| formula | symmetry | system | theory | remark | total magnetic moment per cell [μ_B] | highest spin moment of any atom [μ_B] |
|---|---|---|---|---|---|---|
| NiAs-type MgSe | P6₃/mmc | neutral magnesium-site vacancy, periodic cell with 36 atoms | LAK | doubtful: the moment doesn't fit the electron count, so bands are partly filled on this k-mesh | 1.36 | 0.117 |
| Hf₂CrN₃ | P3̄m1 | cobalt dopant on a chromium site, substitution level 1/8 | DFT-HSE06 | - | 18.2 | 2.408 |
| NaSrAs | F4̄3m | neutral strontium-site vacancy, periodic cell with 24 atoms | BEEF-vdW | - | 2 | 0.188 |
| Ba₃SeF₃ | R3̄ | antimony dopant on a selenium site, substitution level 1/4 | DFT-PBEsol | - | 0.999 | 0.013 |
| LiCaUF₈ | I4̄ | titanium dopant on a uranium site, substitution level 1/4 | DFT-PBEsol | - | 2 | 0.643 |
| In₂Ga₂AsSb₃ | Pm | neutral interstitial arsenic, periodic cell with 32 atoms | DFT-PBEsol | doubtful | 0.396 | 0.056 |
| Al5P2Sb3 | Imm2 | neutral Sb vacancy (site 1 of 2), 30-atom cell | DFT-PBEsol | doubtful: the moment doesn't fit the electron count, so bands are partly filled on this k-mesh | 0.556 | 0.104 |
| altaite (PbTe) | - | rhenium dopant on a lead site, 12.5% Re-doped | DFT-PBEsol | doubtful | 0.407 | 0.297 |
| Bi₂Se₃ | R3̄c | titanium dopant on a bismuth site, substitution level 1/12 | DFT (LDA) | - | 1 | 0.758 |
| InNbO4 | P2/c | Cd substituting for In, 1 in 4 | DFT-PBEsol | - | 0.999 | 0.130 |
| MgIn₂HfO₆ | R3 | neutral magnesium on the indium site (site 1 of 2), periodic cell with 40 atoms | DFT-r2SCAN | - | 1 | 0.121 |
| Ba₃NiO₄ | R3̄c | fluorine dopant on an oxygen site (next to 6 Ba), substitution level 1/16 | AM05 | - | 7 | 1.200 |